With LAK on r2SCAN geometries, we obtain for an In atom (neighbours O at 2.10, 2.12, 2.17, 2.21 and 2.41 Å; nearest metal In at 3.18 Å; 2.02 Å from the defect) at an O vacancy (charge +1; the missing O was bonded to 2 In and 1 Zn; nearest metals Zn at 1.9 Å, In at 2.0 Å, In at 2.0 Å, Ga at 3.3 Å and Zn at 3.6 Å) in a-InGaZnO₄ cooled at a rate of 3 × 10¹² K/s (remark: not checked against measurements; a learned potential made the glass; the isotropic part lacks core polarization; this form is never the stable one in HSE06) an isotropic ¹¹⁵In hyperfine coupling of 1179 MHz, a principal ¹¹⁵In hyperfine value (smallest in size) of 1141 MHz, a principal ¹¹⁵In hyperfine value (middle in size) of 1142 MHz and a principal ¹¹⁵In hyperfine value (largest in size) of 1253 MHz.
Calculations on an In atom (neighbours O at 2.09, 2.12, 2.19, 2.19 and 2.20 Å; nearest metal Zn at 3.04 Å; 2.13 Å from the defect) at an O vacancy (charge +1; the missing O was bonded to 2 In and 2 Zn; nearest metals Zn at 1.9 Å, In at 2.0 Å, In at 2.1 Å, Zn at 2.3 Å and Zn at 3.1 Å) in amorphous In-Zn oxide (In:Zn = 1:1) with LAK on r2SCAN geometries (remark: not checked against measurements; a learned potential made the glass; it may ionize in a larger cell; the isotropic part lacks core polarization; this form is never the stable one in HSE06) yield an isotropic ¹¹⁵In hyperfine coupling of 330 MHz, a principal ¹¹⁵In hyperfine value (smallest in size) of 302 MHz, a principal ¹¹⁵In hyperfine value (middle in size) of 304 MHz and a principal ¹¹⁵In hyperfine value (largest in size) of 385 MHz.
Calculations on an In atom (neighbours O at 2.14, 2.16, 2.17, 2.18, 2.22 and 2.28 Å; nearest metal Zn at 3.12 Å; 5.46 Å from the defect) at an O vacancy holding one H (charge 0; as H on metal; the missing O was bonded to 1 In and 3 Zn; nearest metals Zn at 2.0 Å, Zn at 2.2 Å, Zn at 2.3 Å, In at 2.4 Å and Zn at 2.7 Å) in amorphous In-Zn oxide (In:Zn = 1:2) with LAK on r2SCAN geometries (remark: not checked against measurements; a learned potential made the glass; it may ionize in a larger cell; the isotropic part lacks core polarization; this form is never the stable one in HSE06) yield an isotropic ¹¹⁵In hyperfine coupling of 21.5 MHz, a principal ¹¹⁵In hyperfine value (smallest in size) of 20.7 MHz, a principal ¹¹⁵In hyperfine value (middle in size) of 21.1 MHz and a principal ¹¹⁵In hyperfine value (largest in size) of 22.7 MHz.
With HSE06 on r2SCAN geometries, we obtain for the metal with the most spin at an O vacancy holding one H (charge 0; with one electron trapped on metals) in amorphous In-Ga-Zn oxide (In:Ga:Zn = 2:3:1) (remark: not checked against measurements; a learned potential made the glass; this method's Ga and In couplings were 30 to 70% too small in two measured radicals; the isotropic part lacks core polarization; such forms are almost never the stable ones; some sites may ionize in a larger cell) an isotropic ¹¹⁵In hyperfine coupling (mean over 4 sites where that is In) of 3643 MHz, an isotropic ¹¹⁵In hyperfine coupling (lowest of 4 sites where that is In) of 1828 MHz, an isotropic ¹¹⁵In hyperfine coupling (highest of 4 sites where that is In) of 6098 MHz, a scatter (1σ) of the isotropic ¹¹⁵In hyperfine coupling (over 4 sites where that is In) of 2058 MHz, an isotropic ⁶⁹Ga hyperfine coupling (mean over 4 sites where that is Ga) of 2067 MHz and an isotropic ⁶⁹Ga hyperfine coupling (lowest of 4 sites where that is Ga) of 1474 MHz.
Calculations on an In atom (neighbours O at 2.07, 2.10, 2.14 and 2.14 Å; nearest metal Zn at 3.01 Å; 2.26 Å from the defect) at an O vacancy (charge +1; the missing O was bonded to 3 In and 1 Zn; nearest metals Zn at 1.8 Å, In at 2.3 Å, In at 2.5 Å, In at 2.8 Å and In at 2.9 Å) in a-InGaZnO (In:Ga:Zn = 5:1:6) with HSE06 on r2SCAN geometries (remark: not checked against measurements; a learned potential made the glass; it may ionize in a larger cell; this method's Ga and In couplings were 30 to 70% too small in two measured radicals; the isotropic part lacks core polarization; this form is never the stable one in HSE06) yield an isotropic ¹¹⁵In hyperfine coupling of 1336 MHz, a principal ¹¹⁵In hyperfine value (smallest in size) of 1291 MHz, a principal ¹¹⁵In hyperfine value (middle in size) of 1293 MHz and a principal ¹¹⁵In hyperfine value (largest in size) of 1423 MHz.
Calculations on an In atom (neighbours O at 2.10, 2.11, 2.21, 2.23, 2.36 and 2.46 Å; nearest metal Ga at 3.15 Å; 4.54 Å from the defect) at an O vacancy (charge +1; the missing O was bonded to 1 In and 2 Ga; nearest metals Ga at 1.7 Å, In at 2.1 Å, Ga at 2.5 Å, In at 3.1 Å and Ga at 3.6 Å) in a-InGaO (In:Ga = 1:2) with DFT (r2SCAN) (remark: not checked against measurements; a learned potential made the glass; this method's Ga and In couplings were 30 to 70% too small in two measured radicals; the isotropic part lacks core polarization; this form is never the stable one in HSE06) yield an isotropic ¹¹⁵In hyperfine coupling of 33.9 MHz, a principal ¹¹⁵In hyperfine value (smallest in size) of 33.0 MHz, a principal ¹¹⁵In hyperfine value (middle in size) of 33.6 MHz and a principal ¹¹⁵In hyperfine value (largest in size) of 35.1 MHz.
With HSE06 on r2SCAN geometries, we obtain for an In atom (neighbours O at 2.05, 2.09, 2.13, 2.17 and 2.21 Å; nearest metal Zn at 3.03 Å; 4.07 Å from the defect) at an O vacancy (charge +1; the missing O was bonded to 3 In and 1 Zn; nearest metals Zn at 1.9 Å, In at 2.1 Å, In at 2.4 Å, In at 2.7 Å and Zn at 3.6 Å) in a-InGaZnO (In:Ga:Zn = 1:1:2) (remark: not checked against measurements; a learned potential made the glass; it may ionize in a larger cell; this method's Ga and In couplings were 30 to 70% too small in two measured radicals; the isotropic part lacks core polarization; this form is never the stable one in HSE06) an isotropic ¹¹⁵In hyperfine coupling of 254 MHz, a principal ¹¹⁵In hyperfine value (smallest in size) of 249 MHz, a principal ¹¹⁵In hyperfine value (middle in size) of 250 MHz and a principal ¹¹⁵In hyperfine value (largest in size) of 262 MHz.